Simulation summary

We ran DFT (PBE) on Ta$_{5}$NbN$_{6}$ (P$\bar{6}$2m) (remark: doubtful: it includes the strain energy of another functional's geometry) and found that its alloy formation enthalpy from the P$\bar{6}$2m parent compounds TaN and NbN is -8.784 meV per atom.